Computed values

gaseous Zr(OEt)3, name: triethoxozirconium / ωB97M-V//ωB97X-D3(BJ) / Zr 4d share of the orbital emptied by vertical ionization: 62 % / Zr 5s share of the orbital emptied by vertical ionization: 35 % / root-mean-square radius of the orbital emptied by vertical ionization: 1.7 Å
gaseous ZrCl(OH), name: chloro(hydroxo)zirconium / ωB97M-V//ωB97X-D3(BJ) (remark: a ground state's spin is unsure; not a one-electron transition, so may not be a spectrum's first strong band) / Zr 4d share of the orbital emptied by vertical ionization: 90 % / share of the orbital emptied by vertical ionization that lies outside the free atoms' occupied shells: 7 % / root-mean-square radius of the orbital emptied by vertical ionization: 1.4 Å